## isolated P⁰–Zn⁰ atom pair, lowest of the calculated electronic states
scalar-relativistic r2SCAN results
E(next) − E(lowest) for the electron configurations found at R = 1.2 Å: 0.69 eV
E(next) − E(lowest) for the electron configurations found at R = 1.8 Å: 0.63 eV
E(next) − E(lowest) for the electron configurations found at R = 2 Å: 0.12 eV
E(next) − E(lowest) for the electron configurations found at R = 2.2 Å: 0.29 eV

## non-crystalline In–Ga–Zn oxide with [In]:[Ga]:[Zn] = 10:1:1, O atom (bonded to 2 In and 1 Ga; 3.16 Å from the defect) at an O vacancy holding one H (charge -1; as H on metal; the missing O was bonded to 3 In; nearest metals Ga at 1.6 Å, In at 2.1 Å, In at 2.1 Å, In at 2.2 Å and In at 3.9 Å)
r²SCAN results
remark: such values missed their lab check; a learned potential made the glass; it may ionize in a larger cell; metals trap two of the electrons, and in HSE06 such forms are almost never as stable as charge +1
¹⁷O C_Q: 6.43 MHz
electric field gradient asymmetry parameter: 0.12

## monoclinic hafnium oxide, Co on the Hf site, total magnetic moment 2 μB for q = +1 and 3 μB for q = 0, metastable configuration at q = 0
HSE06 results
remark: the same atoms are lower as another defect; the spin is unsure; a lower electronic state was found
(+1/0) defect level above the top of the valence band: 0.76 eV
(+1/0) defect level below the bottom of the conduction band: 4.96 eV

## magnesium oxide (MgO), vacancy on the Mg sublattice, charge +2, spin 2, about D4h symmetry, nucleus: Mg with 6 O at 2.07 to 2.14 Å, 2.14 Å from the atom with the most spin, mean of 8 alike
r2SCAN on HSE06 geometries results
remark: HSE06, which gave the structure, may spread the hole too far
²⁵Mg quadrupolar coupling constant CQ: 1.66 MHz
site spin magnetisation (Voronoi-cell integration): -0.007 electrons